Calculated properties

| compound | symmetry | case | theory | remark | result |
|---|---|---|---|---|---|
| Nb5Al | C2/m, monoclinic | Cd dopant on an Al site, 1 out of 4 | LDA | - | DOS near EF (about ±0.4 eV) 0.944 states/eV per atom |
| BaHfAs2 | P63/mmc | - | r²SCAN | - | DOS near EF (about ±0.4 eV) 0.135 states/eV per atom |
| Lu4CS3 | Cmmm, orthorhombic | - | TM | - | DOS near EF (about ±0.4 eV) 0.260 states/eV per atom |
| Ru2Al3 | I4/mmm, tetragonal | Bi dopant on a Ru site, 1 out of 10 | r²SCAN | doubtful: the average over energy may be far from the value at the Fermi level itself, and can even change the other way | DOS near EF (about ±0.4 eV) 0.281 states/eV per atom |
| Au3In | Pmmn, orthorhombic | - | HSE06 | - | DOS near EF (about ±0.4 eV) 0.276 states/eV per atom |
| TiAl3-type Pd3In | - | W dopant on a Pd site (site 2 of 2), 1 out of 24 | r²SCAN | - | DOS near EF (about ±0.4 eV) 0.488 states/eV per atom |
| Ta2MoCo9 | P-3m1 | - | r²SCAN+rVV10 | - | DOS near EF (about ±0.4 eV) 0.781 states/eV per atom |
| YScMn2CSi2 | Cm, monoclinic | Cu dopant on a Mn site (site 1 of 2), 1 out of 8 | r²SCAN | - | DOS near EF (about ±0.4 eV) 0.493 states/eV per atom; degree of spin polarisation around EF -1.16 %; net spin magnetic moment per cell 10.54 μ_B; highest spin moment of any atom 1.954 μ_B |
| YPtPdIn | P63mc, hexagonal | Ti dopant on an Y site, 1 out of 8 | r²SCAN | - | DOS near EF (about ±0.4 eV) 0.540 states/eV per atom |
| SrFeRhAs2 | I-4m2, tetragonal | neutral Rh on the Fe site, periodic cell with 25 atoms | PBEsol | - | DOS near EF (about ±0.4 eV) 0.537 states/eV per atom |
| Mg4IrNiIn2 | P-6m2 | Al substituting for Mg (next to 3 In, 3 Ir, 4 Mg and 1 Ni), 6.25% Al | r²SCAN+rVV10 | - | DOS near EF (about ±0.4 eV) 0.429 states/eV per atom |
| PdCuSn4 | Fmmm, orthorhombic | Cd dopant on a Cu site, 1 out of 4 | PBEsol | - | DOS near EF (about ±0.4 eV) 0.415 states/eV per atom |